r2SCAN+rVV10 run on ZnFeSe2 [P-4m2] (remark: not the ground state) finished: magnetic moment per atom = 1.00 μB per atom